Ba1 F4 Zn1 (Cmc2_1), -0.5% uniaxial strain along [100] by r²SCAN => min. optical phonon freq. at Γ (imag. as negative) 52.85 cm-1, mean clamped-ion dielectric constant 2.406, directionally averaged long-wavelength refractive index 1.551 [experimental value: unstrained Ba1 F4 Zn1 (Cmc21): refractive index = 1.5214 (at 589 nm, greatest principal value)]
Cd2SeS (P-4m2), -1% uniaxial strain along [100] by GGA-PBEsol (remark: without LO-TO splitting) => highest optical phonon frequency at Γ 252 cm-1
Ag3 O13 Ti4 V2 (C2/m) by r²SCAN => magnetic moment 0.14 μ_B/atom
wurtzite ZnTe (P63mc) by revPBE+D3 => min. optical phonon freq. at Γ (imag. as negative) 34.97 cm-1
O4 V1 Zr1 (Pmc2_1), on the lattice of TiVO4 by GGA-PBEsol => average nearest-neighbor distance 1.859 Å, mean distance d_avg of the 5 nearest atoms from the Zr site 2.013 Å
Ag1 O4 Re1 (I4_1/a) by GGA-PBE (remark: doubtful) => hole eff. mass (directional harmonic avg.) 3.426 m0
Co1 Cu1 Nb1 (Imma), -1.2% uniaxial strain along [001] by GGA-PBEsol (remark: doubtful) => magnetic moment 0.10 μ_B/atom
Al1 In1 N3 Sc1 (I4mm), +2% uniaxial strain along [110], other dimensions held by rSCAN => computed energy band gap 1.28 eV
Ba1 O9 Sr2 Zr3 (P4/mmm) by rigid-ion Morse (force field) => Hill shear modulus 101.4 GPa, Hill Young's modulus E_H 256.4 GPa, elastic stiffness c11 391.4 GPa, elastic stiffness c12 76.46 GPa, elastic stiffness c13 75.49 GPa, elastic stiffness c33 391.9 GPa
Al1 Li2 Pd1 (F-43m) by PET-MAD-S 1.6 (machine-learned potential) => compression modulus 67 GPa
2H-AlP by PET-OMat-S (machine-learned potential) => ΔH_f -0.63 eV per atom [experimental value: AlP (F-43m): formation enthalpy = -164.5 kJ/mol (298 K, relative to white phosphorus)]
Mo2SiGe3 (Pm), at 10 GPa by r²SCAN => density of states N(E) averaged over approximately E_F ± 0.4 eV 0.106 states/eV per atom